DFT results

SiW2AlC2 [P6_3/mmc, No. 194] by LAK -> calculated energy band gap 0.00 eV
LiSbSe2 [R-3m] by hybrid DFT (HSE06) -> calculated energy band gap 1.02 eV
YAuSnS3 (yttrium gold tin sulfide) [Cmcm, No. 63], (001) biaxial strain, ε∥ = +1.5%, ε⊥ = 0 by WC -> calculated energy band gap 0.89 eV
Ti-Re-Co compound Ti4ReCo [Cmmm, No. 65] by DFT (r2SCAN) -> calculated energy band gap 0.00 eV
HfSnS4 (hafnium tin sulfide) [P-3m1, No. 164], at the lattice parameters of HfTiS4 by GW (G₀W₀@PBEsol) -> calculated energy band gap 1.47 eV
Sr3In2O6 (strontium indium oxide) [I4/mmm, No. 139], biaxially strained by +1.5% in the (001) plane by DD-PBE0 -> calculated energy band gap 2.52 eV
Pd-Cu compound Pd7Cu [Fmmm, No. 69] by DFT (PBEsol) -> calculated energy band gap 0.00 eV
Cu2SiSe3 [Cc, No. 9] by hybrid DFT (HSE06) -> calculated energy band gap 1.52 eV